Simulation summary

[r²SCAN+rVV10] CsPdPtGe2 [I4mm], (001) surface: specific surface energy = 0.44 J/m2